DFT results

- RuAl(110) surface carrying 1.0 Cl atoms per nm² on its terrace, etch step *Ru + *Cl → RuCl(g) (the Ru is an adatom, and takes Cl from the terrace), simulation cell with a 1.00 nm² cross-section parallel to the surface: r2SCAN+rVV10 (remark: r2SCAN+rVV10's magnetism here may be an artefact) ZPE correction to E<sub>a</sub> -0.01 eV
- an O vacancy with added N near the interface of amorphous ZrO2 on amorphous Al2O3, 0.1 Å into the amorphous Al2O3 from interface 1: HSE (remark: one site in one model) total spin magnetization in charge state -1 0.00 Bohr magnetons, minimum bond length at the N atom (N–Al bond), charge state -1 1.796 Å, intrinsic atomic orbital (IAO) partial charge of N in charge state -1 -1.03 e
- CH<sub>3</sub>CHCH<sub>2</sub> on the (101) face of Al/Cu-terminated θ-CuAl<sub>2</sub>: RPBE//rev-vdW-DF2 (remark: the same calculation in rev-vdW-DF2 missed its lab check) binding energy to the surface (negative if bound) 0.34 eV, ΔE<sub>f</sub> [CH<sub>4</sub>(g)/H<sub>2</sub>(g) reference] 3.38 eV
- carbon (space group Fd-3m), substitutional magnesium paired with substitutional oxygen, charge-state-specific ground-state geometry: HSE (remark: the spin is unsure; it may have changed its form) charge transition level ε(0/-1) relative to the VBM at +2% biaxial strain in the (001) plane, most favorable defect orientation 2.000 eV, (0/-1) charge transition level above the VBM at +1% strain under uniaxial stress along [110], most favorable defect orientation 2.140 eV
- dissociation of adsorbed NH into adsorbed H and N on Ir(100): optB88-vdW//rev-vdW-DF2 (remark: not checked against measurements) ΔE<sub>r</sub> (each adsorbed species calculated separately) 0.30 eV
- SiH2I adsorbed on Ni/Si-terminated NiSi(111) precovered with 7.8 Ni per nm², 1.16 nm² cell: RPBE//rev-vdW-DF2 (remark: the same calculation in rev-vdW-DF2 missed its lab check on clean surfaces; a bond is so stretched that an adsorbate may be little more than its pieces) ΔE<sub>form</sub> with SiH<sub>4</sub>, HI and H<sub>2</sub> gases as the energy reference -2.33 eV, change in E<sub>ads</sub> with respect to the pristine surface (positive = less strongly bound) -1.17 eV
- aluminum nitride (space group F-43m), Ca_Al at the (111) intrinsic stacking fault, charge state -1: r2SCAN (VASP) (remark: not checked against measurements; uncertain by about 0.02 eV from the potential step across the fault) dopant segregation energy at the site closest to the fault plane, taken from the side of the polar fault with the lower dopant energy, negative values meaning segregation is favored 0.184 eV, minimum segregation energy over sites near the planar fault, for the side of the polar fault on which the defect has the lower energy, negative if bound to the fault -0.085 eV
- bare Mo(110), N atom (in C2H6N; bonded to 2 C, and to 2 Mo of the surface) of reacted W(NtBu)2(NMe2)2 (split into C10H24N3W (on Mo) and C2H6N (on Mo)), coverage 0.65 per nm²: RPBE ΔSCF on r2SCAN+rVV10 geometries (remark: not checked against measurements; other products may be lower) core-level N 1s binding-energy shift (relative to N bonded to 2 C and W in gaseous W(NtBu)2(NMe2)2, after adding the adsorbate-free surface's work function) -0.29 eV
- ferroelectric lithium tantalate, nickel-for-tantalum substitution: HSE (remark: less sure for a partly filled d or f shell; a charge may not be stable; the host's gap is unsure; this method missed its lab check) transition level ε(+2/+1) measured from the VBM 1.20 eV, transition level ε(+2/+1) measured down from the CBM 4.23 eV, transition level ε(−1/−2) measured from the VBM 1.69 eV, transition level ε(−1/−2) measured down from the CBM 3.73 eV, transition level ε(−2/−3) measured from the VBM 1.91 eV, transition level ε(−2/−3) measured down from the CBM 3.52 eV
- MgZn3Se4 (space group P-43m), interstitial B, an ordered alloy: r2SCAN with HSE06 band edges (remark: a lower state may be missing; an unsure finite-size correction; the host's gap may be too narrow) transition level ε(+3/+1) measured from the VBM 0.91 eV, transition level ε(+3/+1) measured down from the CBM 1.73 eV
- clean NiAl(110), ordered monolayer of the amine C6H7N (R-NH2 → RNH2*, R = phenyl): BEEF-vdW on rev-vdW-DF2 geometries (remark: not checked against measurements; a small difference, which magnifies errors) ΔE<sub>rxn</sub> per additional molecule for a coverage change from 3.46 to 4.33 nm⁻² (exothermic if negative) -0.1 eV
- (111) surface of CoSi<sub>2</sub>, terminated by a Si-Co-Si trilayer and initially bare, after adsorbing 24.6 O per square nanometre, simulation cell with a 1.10 nm² cross-section parallel to the surface: r2SCAN+rVV10 (remark: a rebuilt layer, which a real surface needn't reach; the slab may be too thin) N<sub>broken</sub> (back bonds, per cell) 48
- polar Pca2₁ Hf<sub>0.5</sub>Zr<sub>0.5</sub>O<sub>2</sub> containing Ho on 12.5% of cation sites together with compensating O-site vacancies on 3.12% of O sites, zero stress, single Hf<sub>14</sub>Zr<sub>14</sub>Ho<sub>4</sub>O<sub>62</sub> SQS, single domain, axis 1 ∥ long axis, axis 3 ∥ P (fluorite reference): r²SCAN (remark: not checked against measurements) C<sub>11</sub> 323 GPa, C<sub>22</sub> 378 GPa, C<sub>33</sub> 382 GPa, C<sub>23</sub> 130 GPa, C<sub>13</sub> 108 GPa, C<sub>12</sub> 138 GPa
- tantalum hemicarbide (space group P-3m1), hafnium diffusion via vacancies, occupying the Ta lattice site, associated with a missing Ta atom: RPBE on r2SCAN geometries (remark: the same calculation in r2SCAN missed its lab check) extrinsic diffusion activation energy (fixed vacancy concentration) 3.15 eV
- polar Pca2₁ HfO<sub>2</sub> containing Sc on 6.25% of cation sites together with compensating O-site vacancies on 1.56% of O sites, (111) epitaxial film, biaxial strain of +1%, alloy modelled by one Hf<sub>30</sub>Sc<sub>2</sub>O<sub>63</sub> SQS, spatially uniform switching by oxygen transit through the metal planes, via Pbcm: LDA (remark: not checked against measurements) polarisation switching barrier 171.3 meV per formula unit, energy of the polarization-reversed state with respect to the starting state, for a fixed dopant arrangement -1.3 meV per formula unit, ferroelectric polarization P<sub>s</sub> along c, half of the total reversal 2P_s 68.0 μC/cm²
- the reaction Ru(CO)5* → Ru(CO)4* + CO* on Ru(0001) precovered with 10.1 H per nm², 1.59 nm² cell: harmonic transition-state theory on r2SCAN+rVV10//rev-vdW-DF2 (remark: the same calculation in rev-vdW-DF2 missed its lab check on clean surfaces' barriers; a ligand is bound by another atom than usual; an adsorbed state may be short-lived; it may split as it lands; the search may have missed a lower arrangement of the layer; may be too fast, as any rise to the separated fragments isn't counted) log10 of the forward rate constant in s⁻¹ at 200 °C 9.2, log10 of the forward rate constant in s⁻¹ at 300 °C 10.1, log10 of the forward rate constant in s⁻¹ at 400 °C 10.8